Computed values

| Crystal | Space group | System | Method | P Bader charge [e] | P Bader volume [Å3] |
|---|---|---|---|---|---|
| cubic titanium monocarbide | Fm$\bar{3}$m, #225 | P interstitial defect, stablest site, P sits on C site and the ousted C moves off-lattice, P surrounded by 1 C and 6 Ti atoms, host C shifted off lattice sites | r2SCAN meta-GGA | -0.65 | 14.6 |